Computed values

| Crystal | Space group | Method | Result |
|---|---|---|---|
| Au4RbFrP2 | I-4m2, tetragonal | HSE06 | theoretical band gap 1.6 eV |
| Zr6AuTe2 | P-62m | r2SCAN | mean interband ε2 from 800 to 2500 nm 43 |
| Sr2GeTe2S2 | P21/m | HSE06 | theoretical least direct gap 1.39 eV; theoretical band gap with spin-orbit coupling 0.98 eV; theoretical least direct gap with spin-orbit coupling 1.31 eV |
| GaZn4Au3Sr2 | P-4m2, tetragonal | r2SCAN | electrons per atom (filled shells, Au 5d) 9.8; band centre from the Fermi level (filled shells, Au 5d) -4.89 eV; electrons per atom (filled shells, Zn 3d) 10; band centre from the Fermi level (filled shells, Zn 3d) -7.52 eV; electrons per atom (filled shells, Ga 4s) 1.6; band centre from the Fermi level (filled shells, Ga 4s) -6.08 eV |
| C14H12O4S | Cc | r2SCAN+rVV10 | hole mass (at 11° from [101]) 7.0 m_e; hole mass (at 22° from a) 8.7 m_e; hole mass (along b) 46 m_e |
| Al3Cr4Y2C3 | C2/c, monoclinic | r2SCAN | elastic constant (C46) 0.2 GPa |
| GaIrMg3 | Pmmn, orthorhombic | r2SCAN | colour CIELAB (L*) 80; colour CIELAB (a*) -5; colour CIELAB (b*) 0.00; colour CIELAB (C*) 5 |
| OsLa6Cl10 | P-1, triclinic | r2SCAN+rVV10 | hole mass (at 6° from c) 2.5 m_e; hole mass (at 22° from the normal to the ac plane) 12 m_e; hole mass (at 6° from the normal to the bc plane) 27 m_e |
| ZrSc2 | R32, rhombohedral | r2SCAN | nearest neighbours (Sc–Zr) 3.19 Å; nearest neighbours (Sc–Sc) 3.22 Å |
| Pd4Fe3 | C2/m, monoclinic | r2SCAN | bulk modulus 176 GPa |
| InMg2BaGe | I4mm, tetragonal | r2SCAN | field gradient Vzz (Ge) 6.81 ×10²¹ V/m²; field gradient's asymmetry (Ge) 0.00; quadrupole coupling size (Ge) 32.3 MHz; highest NQR line (Ge) 5.38 MHz |
| Ga3AuSr2Ge4 | P-4m2, tetragonal | r2SCAN | volume 22 Å³ per atom |
| mullite-type Al2Ga2Bi2O9 | - | r2SCAN shifted to the HSE06 gap | onset of direct absorption at 1 per μm 4.50 eV; theoretical onset above band gap 0.45 eV; onset of direct absorption at 10 per μm 4.97 eV; direct absorption at 589 nm 0.00 per μm; efficiency of an ideal solar cell 0.5 μm thick by direct absorption 0.0 % |
| Ca4SbTe2I | I4/mmm, tetragonal | r2SCAN+rVV10 | field gradient Vzz (I) 1.16 ×10²¹ V/m²; field gradient's asymmetry (I) 0.00; quadrupole coupling size (I) 19.3 MHz; highest NQR line (I) 5.78 MHz |
| BiAg5Mg4 | P4/mmm, tetragonal | r2SCAN | elastic constant (C11) 82.2 GPa; elastic constant (C12) 64.5 GPa; elastic constant (C13) 61.3 GPa; elastic constant (C33) 84.2 GPa; elastic constant (C44) 28.2 GPa; elastic constant (C66) 43.6 GPa |
| Ni5Hf3 | Cmcm, orthorhombic | r2SCAN | mean Bader basin volume (Hf) 13.4 Å³; mean Bader basin volume (Ni) 14.9 Å³ |
| Sr3SeF3 | R-3, rhombohedral | r2SCAN shifted to the HSE06 gap | refractive index at 589 nm (across c) 2.26; refractive index at 589 nm (along c) 0.70 |
| ZnRu3Mn3P4 | P-6m2, hexagonal | r2SCAN | largest spin moment within a sphere 3.10 μB |
| CeNa3F7 | Cm, monoclinic | r2SCAN | hole mass (along a) 6.9 m_e; hole mass (along b) 8.7 m_e; hole mass (normal to the ab plane) 24 m_e |
| Hf4AlSi4 | C2/m | r2SCAN | shear modulus 92.8 GPa; Young's modulus 232 GPa; Poisson ratio 0.25; density 9.40 g/cm³; hydrostatic bulk modulus 153 GPa; universal anisotropy index 0.55 |
| ScPd | Pm-3m | r2SCAN | colour CIELAB (L*) 71; colour CIELAB (a*) 9; colour CIELAB (b*) 27; colour CIELAB (C*) 29 |
| Mg2Au2Sn | P4/mbm | r2SCAN | mean Bader basin volume (Mg) 6.0 Å³; mean Bader basin volume (Au) 29.5 Å³; mean Bader basin volume (Sn) 26.6 Å³ |
| RbCs11O3 | Pmn2_1, orthorhombic | r2SCAN+rVV10 | elastic constant (C11) 4.4 GPa; elastic constant (C12) 2.0 GPa; elastic constant (C13) 1.3 GPa; elastic constant (C22) 3.4 GPa; elastic constant (C23) 2.0 GPa; elastic constant (C33) 3.9 GPa |
| Ga3Ag6Ba2 | P-62m, hexagonal | r2SCAN | mean Bader charge (Ba) 1.26 e; mean Bader charge (Ag) -0.37 e; mean Bader charge (Ga) -0.11 e |
| ScN3H9Cl3 | P-1, triclinic | r2SCAN+rVV10 | electron mass (at 4° from the normal to the ac plane) 4.5 m_e; electron mass (at 13° from [101]) 14 m_e; electron mass (at 15° from [10−1]) 22 m_e |
| RbPbTbBr6 | P-31c | r2SCAN+rVV10 | electron density of states mass 9.2 m_e; effective density of conduction states at 300 K 7e+20 per cm³; distance to the next conduction band 0.00 eV; hole mass 9.4 m_e; hole density of states mass 14 m_e; effective density of valence states at 300 K 1.4e+21 per cm³ |
| Cd2Li3Cl7 | Cmc2_1, orthorhombic | r2SCAN | volume 22 Å³ per atom |
| AuNiLa2 | P2_1/m, monoclinic | r2SCAN | resistivity times mean free path along worst axis 16.9 ×10⁻¹⁶ Ω m² |
| InNa3S3 | C2/c, monoclinic | r2SCAN+rVV10 | shear modulus 11.7 GPa; Young's modulus 30.9 GPa; Poisson ratio 0.32; density 2.70 g/cm³; hydrostatic bulk modulus 27.5 GPa; universal anisotropy index 1.0 |
| ScLa2CaSe4 | P2/m, monoclinic | r2SCAN+rVV10 | unscreened plasma energy of free electrons 4.04 eV; least unscreened plasma energy over polarisations 3.87 eV; lowest plasmon 11.22 eV; sunlight absorbed by an opaque piece 50 %; daylight through a 10 nm film 78 %; width of hyperbolic range 0.00 eV |
| Ce2VO2Se2 | C2/m | r2SCAN | electron density of states mass 4.5 m_e; effective density of conduction states at 300 K 2.4e+20 per cm³; distance to the next conduction band of its spin 0.06 eV; distance to the conduction bottom of the other spin 0.08 eV; hole mass 49 m_e; hole density of states mass 20 m_e |
| Ni3Sc2Si5 | Ibam, orthorhombic | r2SCAN | permittivity at 633 nm (ε1) 2.9; permittivity at 633 nm (ε2) 20 |